Simulation summary

hydroxylated monoclinic ZrO₂(-111) (bridging OH density 4.5 nm⁻²), loss peak (mostly the O-H stretch of OH bonded to two Zr; the lower in wavenumber of 2 such) in the infrared difference spectrum (after less before, reacting groups only, field normal to the surface, 20 cm-1 line width) of the step O-H* + HfCl4 → O-HfCl3* + HCl, 1.3 nm² surface cell by r2SCAN+rVV10 (remark: such values missed their lab check in r2SCAN+rVV10; the product may have lower forms) -> harm. freq. 3745 1/cm
the reaction Ti(CH3)Br3* + H* → TiBr3* + CH4* on Al-terminated γ-TiAl(110) by harmonic transition-state theory on r2SCAN+rVV10//rev-vdW-DF2 (remark: the same calculation in rev-vdW-DF2 missed its lab check on barriers; a much lower path may exist; the slab's lower magnetic state isn't used) -> log10 of the forward rate constant in s⁻¹ at 200 °C, per site at unit coverages -3.1, log10 of the forward rate constant in s⁻¹ at 300 °C, per site at unit coverages -0.2, log10 of the forward rate constant in s⁻¹ at 400 °C, per site at unit coverages 1.8
Cl-covered α-cristobalite SiO₂(101) (Cl coverage 4.9 nm⁻²), reaction Ru(tmm)(CO)3 → Ru(tmm)(CO)2* + CO (Ru(tmm)(CO)3 = tricarbonyl(trimethylenemethane)ruthenium), A = 1.63 nm², P = 10 Pa by transition-state theory on optB88-vdW//r2SCAN+rVV10 (remark: r2SCAN+rVV10 missed its lab check on sticking probabilities) -> log10 of the net rate per site in s⁻¹ at 150 °C, ignoring competing reactions -13.4, log10 of the net rate per site in s⁻¹ at 250 °C, ignoring competing reactions -10.6, log10 of the net rate per site in s⁻¹ at 350 °C, ignoring competing reactions -8.7, log10 of the net rate per site in s⁻¹ at 450 °C, ignoring competing reactions -7.4
RhSi [Pnma], B on Si's site by r2SCAN + defect scattering theory (remark: not checked against measurements; only the initial slope, as a whole at.% may add far less) -> orientationally averaged specific residual resistivity (dilute limit) 38.5 μΩ cm per at.%, dρ_0,a/dc (c → 0) 82.5 μΩ cm per at.%, residual resistivity increase per at.% of defects along [010], dilute limit 7.73 μΩ cm per at.%, residual resistivity increase per at.% of defects along [001], dilute limit 25.3 μΩ cm per at.%
rutile TiO2 with 1 Al for Ti and 1 F for O in 8 formula units, lowest arrangement found, (001) film at -2% biaxial strain, space group Cm by PBEsol (remark: not checked against measurements) -> E(strained) − E(stress-free) 26.0 meV per formula unit, ⟨σ∥⟩ (tension positive) -7.0 GPa
the gas-phase dissociation SiH3Cl → SiH2Cl + H by ωB97M-V//ωB97X-D3(BJ) (remark: not checked against measurements) -> BDE(0 K) 3.91 eV
the aqueous reaction CH3C(O)OOH + SiH(GeH3)(SiH3)2 → CH3COOH + SiH(GeH3)(SiH3)(OSiH3), undissociated molecules at 1 mol/L in pure water, no explicit solvent by ωB97M-V/SMD//B3LYP-D4 (remark: checked against only a few measurements) -> ΔG of reaction (25 °C) -483.1 kJ mol⁻¹, reaction energy (electronic, no ZPE or thermal corrections) -488.8 kJ mol⁻¹
a-InGaZnO₄ (low density, 5.53 g/cc), Zn atom (bonded to 3 O and 1 H; to 4 O without the defect; 1.55 Å from the defect) at an O vacancy holding one H (charge +1; as H on metal; the missing O was bonded to 1 In and 2 Zn; nearest metals Zn at 1.5 Å, Zn at 1.6 Å, In at 2.5 Å, Ga at 2.9 Å and Zn at 3.4 Å) by LAK on r2SCAN geometries (remark: such values missed their lab check; a learned potential made the glass) -> nuclear quadrupole coupling constant C_Q of ⁶⁷Zn -27.9 MHz
reaction Ru(Me-amd)2* + O* → Ru(Me-amd)* + CH3NC(CH3)(O)NCH3* on Ru(0001), Me-amd: N,N'-dimethylacetamidinate by harmonic transition-state theory on rev-vdW-DF2 (remark: this method missed its lab check on barriers; the saddle is only one stage's, and another may be higher; the barrier may be too low, as DFT didn't follow the whole path; DFT didn't follow the whole path) -> log10 of the forward rate constant in s⁻¹ at 200 °C, per site at unit coverages -10.5, log10 of the forward rate constant in s⁻¹ at 300 °C, per site at unit coverages -6.2, log10 of the forward rate constant in s⁻¹ at 400 °C, per site at unit coverages -3.1, 300 °C reverse rate constant per site at unit coverages, log10(k/s⁻¹) 5.3
clean (111) surface of copper, reaction [C4H10N]* + HfCl4 → Cl* + [C4H10N]HfCl3 at a full inhibitor layer of butylamine (bound by BuNH2 → C4H10N* + ½ H2; 6.1 per nm²), surface cell area 1.48 nm² by rev-vdW-DF2//r2SCAN+rVV10 (remark: not checked against measurements; from a constrained structure, not a true saddle) -> ETS − E(separated reactants) 2.55 eV, energy barrier with respect to the adsorbed state 2.81 eV
amorphous Ga-Zn oxide (Ga:Zn = 1:1), O atom (bonded to 2 Ga and 1 Zn; 3.61 Å from the defect) at interstitial H (charge +1; as a hydroxyl; nearest metals Ga at 2.4 Å, Ga at 2.6 Å, Zn at 2.6 Å, Zn at 2.6 Å and Zn at 2.6 Å) by HSE06 on r2SCAN geometries (remark: such values missed their lab check; a learned potential made the glass; includes a lasting rearrangement of the glass) -> electric quadrupole coupling constant C_Q of the O-17 nucleus 5.88 MHz
amorphous In-Ga-Zn oxide (In:Ga:Zn = 2:2:1), O atom (bonded to 2 Ga and 1 Zn; 2.90 Å from the defect) at interstitial H (charge +1; as a hydroxyl; nearest metals Ga at 2.2 Å, Ga at 2.5 Å, Ga at 2.7 Å, In at 2.8 Å and Ga at 3.3 Å) by LAK on r2SCAN geometries (remark: such values missed their lab check; a learned potential made the glass) -> electric quadrupole coupling constant C_Q of the O-17 nucleus 5.15 MHz
NO adlayer on the Mo/N-terminated β-Mo₂N(001) surface, supercell area of 1.08 nm² by rev-vdW-DF2 (remark: the surface itself rearranges; lies above a mixture of thinner and denser layers in rev-vdW-DF2) -> work function at an adsorbate density of 13.0 nm⁻² 6.33 eV, mean atoms-in-molecules (Bader) net charge per adsorbate at 13.0 per square nanometre -0.55 e
H/Si(111) at a coverage of one H on every top-layer Si atom, etch step (*Si)3Si• + CH3F(g) → (*Si)3SiF + CH3(g) (the dangling bond taking F from CH3F), cell area 1.15 nm² by r2SCAN+rVV10 -> transition-state shift in the cell's outward dipole moment, referenced to the surface before the step 0.38 e Å, Hirshfeld charge at the saddle point on the Si atom taking part in the reaction 0.08 e, Hirshfeld charge at the saddle point on the C atom taking part in the reaction -0.01 e, Hirshfeld charge at the saddle point on the F atom taking part in the reaction -0.12 e, dipole moment change Δμz per cell (z pointing out of the surface, after minus before the step, any volatile product removed) -0.12 e Å
the aqueous oxidation of the Si-H bond of Si(GeH3)(OH)2-H (a cluster model of SiGe) by H2O2, 3 further explicit waters, etchant at 1 mol/L, multistep oxidation by ωB97M-V/SMD//B3LYP-D4 (remark: this method missed its lab check) -> G(reactant complex) − G(separated reactants) at 25 °C 20.0 kJ mol⁻¹, Gibbs free energy change for forming the intermediate adduct from the separated reactants at 25 °C 78.4 kJ mol⁻¹, relative Gibbs energy of TS2 at 25 °C (forming H-O, breaking Si-H and O-O, transferring H, separated reactants = 0) 124.2 kJ mol⁻¹, free energy of the product complex with respect to the isolated reactants at 25 °C -436.6 kJ mol⁻¹
gaseous SnCl3(NMe2)⁻, doublet, anion of: trichloro(dimethylamido)tin by ωB97X-D3(BJ) -> zero-point energy 2.300 eV
bare Ru(0001) versus amorphous Si₃N₄ with surface densities of 4.3 nm⁻² NH₂ and 4.3 nm⁻² NH, initial uptake of bis(2,4-dimethylpentadienyl)ruthenium with no inhibitor, precursor pressure at the surface 10 Pa by transition-state theory on r2SCAN+rVV10 (no better than guessing on published processes) (remark: this method missed its lab check on sticking probabilities; first steps on ideal surfaces, not a film's selectivity; one patch of a glass that a learned potential made; the slab has a lower form; this approach missed its lab check on selectivity; uptake on Ru(0001) may be too high) -> log10 of the uptake selectivity for Ru(0001) over Si₃N₄ (ratio of rates) at 150 °C 13.4, log10 of the uptake selectivity for Ru(0001) over Si₃N₄ (ratio of rates) at 250 °C 10.5, log10 of the uptake selectivity for Ru(0001) over Si₃N₄ (ratio of rates) at 350 °C 8.7
amorphous In-Zn-O with In:Zn = 1:3, hydroxyl's O at interstitial H (charge -1; with two electrons trapped on metals) by LAK ΔSCF on r2SCAN geometries (remark: a learned potential made the glass; without the cell's charged background, about 0.2 eV higher per unit of positive charge; most sites may ionize in a larger cell; some sites include a lasting rearrangement of the glass; most sites are probably less stable than at charge +1) -> O 1s BE shift vs. the defect-free film's O mean (average of 16 sites) 1.07 eV, minimum ΔEB(O 1s) over 16 sites, referenced to the mean for O in the defect-free film 0.25 eV, O 1s chemical shift with respect to the average O 1s binding energy in the defect-free film, highest of 16 sites 1.89 eV, mean core-level binding-energy shift ΔEB of O 1s (8 sites bonded to 1 In and 2 Zn, zero at the O average of the defect-free film) 1.22 eV, O 1s BE shift vs. the defect-free film's O mean (average of the 3 sites with 3 Zn as bonded neighbors) 0.70 eV
amorphous In-Zn oxide (In:Zn = 2:1), O atom (bonded to 3 In and 1 Zn; 2.94 Å from the defect) at an O vacancy (charge 0; the missing O was bonded to 3 In; nearest metals In at 1.6 Å, In at 2.0 Å, In at 2.3 Å, In at 3.6 Å and In at 3.6 Å) by r²SCAN (remark: such values missed their lab check; a learned potential made the glass; it may ionize in a larger cell) -> electric quadrupole coupling constant C_Q of the O-17 nucleus -2.69 MHz, EFG tensor asymmetry 0.45
am-Al₂O₃ with a surface F concentration of 7.2 at./nm², surface O atom (bonded to 3 Al, and to Zr of the adsorbate; 1.7 Å below the adsorbate-free surface's top heavy atom) beside intact adsorbed ZrCl4, at a coverage of 0.90/nm² by HSE06 ΔSCF on r2SCAN+rVV10 geometries (remark: its lab check passed, but had no case like this; one small patch, and a learned potential made the glass; the surface is metastable, as it has a lower form; a bond of the surface opens) -> O 1s core-electron binding energy (CEBE) from the adsorbate-free substrate's vacuum level on a scale anchored to one measured line 537.44 eV, O 1s chemical shift referenced to the substrate's own O 1s line -0.28 eV
fluorinated bixbyite In₂O₃(111) with 3.4 F/nm², reaction In* + 3 F* + Ga(NMe2)3(g) → In vacancy + InF2(NMe2)(g) + GaF(NMe2)2(g) at a top In atom (originally bonded to 3 O and 3 F), 1.78 nm² supercell by RPBE//r2SCAN+rVV10 (remark: r2SCAN+rVV10 missed its lab check on which materials etch) -> overall energy of reaction per atom etched 3.41 eV
bromellite (BeO), vacancy on the Be sublattice, ground-state structure at each charge state q by HSEsol (remark: not checked against measurements) -> (0/1−) thermodynamic transition level above the valence band edge 1.76 eV, dε(0/-1)/dP, referenced to the VBM 5 meV/GPa, pressure coefficient of the depth of the (0/-1) charge transition level below the conduction band edge 45 meV/GPa
beta-N₄Si₃, Hf substitutional on Si, total magnetic moment 1 μB for q = -1 and 0 μB for q = -2 by DD-r2SCAN (remark: such values missed their lab check) -> emission bandwidth at 0 K for hole capture by a center of charge -2 0.77 eV
4H-CSi, complex formed by an As substitutional on Si and a vacancy on the C sublattice, 4H polytype, charge 0, spin 1/2, on the hexagonal site of Si and the quasi-cubic site of C, about Cs symmetry, nucleus: Si with 3 C at 1.88 Å, with the most spin by r2SCAN on HSE06 geometries -> spin-up minus spin-down electron count in the atom's Voronoi cell 0.408 electrons